Computed values

| formula | space group | system | functional | remark | result |
|---|---|---|---|---|---|
| a-Al2O3 with an OH site density of 7.2 sites/nm² | - | reaction O-H* + Hf(NMe2)4 → O-Hf(NMe2)3* + HNMe2 (Hf(NMe2)4 = tetrakis(dimethylamido)hafnium) at a full inhibitor layer of acetic acid (bound by AcOH + OH* → C2H3O2* + H2O; 5.4 per nm²), 1.11 nm² surface unit cell, gas-phase pressure of 10 Pa | transition-state theory on rev-vdW-DF2//r2SCAN+rVV10 | not checked against measurements; a surface atom is drawn up, over an unknown barrier; one patch of a glass that a learned potential made; the reference layer relaxed to a lower form; the slab has a lower form; with estimated vibrations | log10(k_rev/s⁻¹) at 250 °C 8.1 |
| amorphous SiBCN with 8% H (modelled as Si28B24N54C8H10) | - | reaction B-N + NH3 → B-NH2 + H-N of one molecule with one B-N bond, at one 1.58 Å bond picked as typical, with the attacked B bonded to 3 N, and the leaving N to 3 B and 1 Si at angles of 103°, 106° and 136° to the bond | r2SCAN on r2SCAN+rVV10 geometries | the same calculation in r2SCAN+rVV10 missed its lab check on reaction energies; the glass is a bond-switching model; other bonds change too; this glass's gap and easiest reactions may be those of defects | energy change on reaction, starting from the free gas and the gas-free glass (negative when favoured) 0.72 eV |
| Al | Fm-3m | interstitial-interstitial B–O complex, 108-site cell, pair separation 4.42 Å, no common host neighbours, B with 6 and O with 4 Al neighbours | RPBE on rescaled r2SCAN geometries | not checked against measurements; takes r2SCAN's k-mesh correction, which is too large for this functional | binding energy (positive for attraction) -0.026 eV |
| SiH3N(CH3)2(a) → N(CH3)2(a) + SiH3(a) at the Si-terminated NbSi2(10-12) surface | - | - | harmonic transition-state theory on RPBE//rev-vdW-DF2 | the saddle has no imaginary mode on a rigid slab; it probably has a faster way to split | log10(kf/s⁻¹) at 200 °C 9.8; log10(kf/s⁻¹) at 300 °C 10.3; log10(kf/s⁻¹) at 400 °C 10.7; 300 °C reverse rate constant per site at unit coverages, log10(k/s⁻¹) 8.0; log10 of the reactive uptake coefficient per gas-surface collision at T = 300 °C -4.2 |